First-principles data

## hexagonal WReTe4 (space group P-6m2)
rev-vdW-DF2 results
density of states within about 0.2 eV of the Fermi level: 0.577 states/eV per atom
spin polarisation near the Fermi level: 16.65 %
largest spin moment on one atom: 0.384 μB

## rhombohedral WSTe (space group R3m)
DFT-LDA results
calculated band gap: 0.46 eV

## monoclinic Ag3Cu2Cl5 (space group C2/m), -3% biaxial strain in the (010) plane
SevenNet-l3i5 (machine-learned potential) results
energy relative to the unstrained cell: 3.626 meV/atom
mean in-plane stress, positive in tension: -0.868 GPa

## tetragonal KLaSn2O6 (space group P4/mmm), +6.75% shear strain between [110] and [001]
PBE+D3(BJ) results
calculated band gap: 1.31 eV